Computed values

Formula & Symmetry & Case & Functional & Result & expt. \\
\hline
CdI2-type SnSe$_2$ & - & 2D sheet, 1-layer-thick film & r2SCAN+D3(BJ) & E$_{vac}$ − E$_{CBM}$ 5.21 eV & SnSe2 (P-3m1): electron affinity = 5.18 eV (n-type) \\
Cd3Sb2P4 & P-43m & - & DFT (PBE) & density of electronic states g(E) within roughly 0.4 eV on either side of the Fermi level 0.225 states/eV per atom; Voigt–Reuss–Hill shear modulus 10.73 GPa; VRH-averaged elastic modulus E 30.03 GPa; C11 70.36 GPa; C12 39.98 GPa; C44 8.47 GPa & - \\